According to r2SCAN ΔSCF on r2SCAN+rVV10 geometries, a surface Hf atom (bonded to 6 O, and to O of the adsorbate; 1.2 Å below the adsorbate-free surface's top heavy atom) beside intact adsorbed N2O on hydroxyl-covered monoclinic HfO₂(001) with a bridging OH density of 7.6 × 10¹⁴ cm⁻² (surface coverage 0.95 nm⁻²) (remark: its lab check passed, but had no case like this; less sure for a transition metal in a compound) has an EB(Hf 4f7/2) − EB(substrate Hf 4f7/2) of 0.07 eV, an initial-state contribution to the substrate-referenced hafnium 4f7/2 binding-energy shift of -0.14 eV and a final-state term of ΔEB(Hf 4f7/2) relative to the substrate peak of 0.21 eV.